HfRu₃C [Pm3̄m, cubic], F(C) center, 1 out of 8 | DFT-PBEsol | density of states within about 0.4 eV of the Fermi level: 0.558 states/eV per atom
Y₂SiS [I4₁/amd, tetragonal] | r2SCAN+D3(BJ) | density of states within about 0.4 eV of the Fermi level: 0.218 states/eV per atom
TaW₃S₅Se₃ [P3m1, trigonal], Sb(W) center (site 1 of 3), 1 out of 9 | rVV10 | density of states within about 0.4 eV of the Fermi level: 0.292 states/eV per atom
Y₆GaAs₂Se₃ [C2/m, monoclinic], Gaᵢ⁰ center, supercell of 36 atoms | DFT-PBEsol (remark: doubtful: it relaxed to a cell whose proportions differ from the given one's by over 8%) | density of states within about 0.4 eV of the Fermi level: 0.345 states/eV per atom
In₃Se₂S₂ [R3m, rhombohedral] | DFT-PBEsol | density of states within about 0.4 eV of the Fermi level: 0.321 states/eV per atom
Ta₃C₂ [R3̄m, rhombohedral], Sc(Ta) center (6-fold site), 1 out of 21 | DFT-PBEsol | density of states within about 0.4 eV of the Fermi level: 0.301 states/eV per atom
Ir2B3 [P63/mmc] | DFT-PBEsol | density of states within about 0.4 eV of the Fermi level: 0.251 states/eV per atom
ScV₃B₈ [P6/mmm, hexagonal] | HSEsol | density of states within about 0.4 eV of the Fermi level: 0.244 states/eV per atom
La₃Sn₄Bi [I4/mcm, tetragonal], Ge(Bi) center, 1 out of 4 | DFT-r2SCAN | density of states within about 0.4 eV of the Fermi level: 0.518 states/eV per atom
Ti₂MoPd [P4/mmm, tetragonal], W(Mo) center, 1 out of 8 | DFT-HSE06 | density of states within about 0.4 eV of the Fermi level: 0.500 states/eV per atom
Ca2IrRhGe4 [Amm2] | DFT-PBEsol | density of states within about 0.4 eV of the Fermi level: 0.417 states/eV per atom
CV₂ [P3̄m1, trigonal], Cd(V) center, 1 out of 18 | DFT-r2SCAN | density of states within about 0.4 eV of the Fermi level: 0.526 states/eV per atom
TiMoGe₄ [C2/m, monoclinic], Zr(Ti) center, 1 out of 6 | HSEsol | density of states within about 0.4 eV of the Fermi level: 0.272 states/eV per atom
Lu₆PS₄ [Cmcm, orthorhombic] | HISS | density of states within about 0.4 eV of the Fermi level: 0.386 states/eV per atom
Ti₂RuNiGe₂ [Pmn2₁, orthorhombic], In(Ge) center (next to 1 Ni, 3 Ru and 5 Ti), 1 out of 8 | vdW-DF2 | density of states within about 0.4 eV of the Fermi level: 0.724 states/eV per atom
Zn₂V₃MnO₈ [C2/m, monoclinic] | DFT-r2SCAN | density of states within about 0.4 eV of the Fermi level: 0.214 states/eV per atom | spin polarisation near the Fermi level: -14.36 % | largest spin moment on one atom: 3.398 μB
BaCu₂GaS₄ [I4̄2m, tetragonal], Cᵢ⁰ center, supercell of 32 atoms | DFT-PBEsol | density of states within about 0.4 eV of the Fermi level: 0.308 states/eV per atom
Mo4MnB2Si [Fmmm], neutral B interstitial, 32-atom cell | DFT-r2SCAN (remark: not the ground state) | density of states within about 0.4 eV of the Fermi level: 0.505 states/eV per atom | spin polarisation near the Fermi level: 13.07 % | net spin moment of the cell: 10.2 μB | largest spin moment on one atom: 2.635 μB
Co₃PdNi₆ [P2₁/m, monoclinic], Fe(Pd) center, 1 out of 4 | DFT-PBEsol | density of states within about 0.4 eV of the Fermi level: 1.173 states/eV per atom | spin polarisation near the Fermi level: -65.19 % | net spin moment of the cell: 39.67 μB | largest spin moment on one atom: 2.881 μB
BaAg₂Ge₂ [I4/mmm, tetragonal] | HSEsol | density of states within about 0.4 eV of the Fermi level: 0.305 states/eV per atom
V₂MoFe [Fm3̄m, cubic], Mn(Fe) center, 1 out of 8 | DFT-r2SCAN | density of states within about 0.4 eV of the Fermi level: 0.525 states/eV per atom
Ca₂MgPt₄Al₃ [P4̄m2, tetragonal], Li(Mg) center, 1 out of 4 | DFT-PBEsol | density of states within about 0.4 eV of the Fermi level: 0.400 states/eV per atom
YRu4P12 [Im-3] | vdW-DF3-opt2 | density of states within about 0.4 eV of the Fermi level: 0.182 states/eV per atom
Ir5Al [Cmmm] | DFT-HSE06 | density of states within about 0.4 eV of the Fermi level: 0.604 states/eV per atom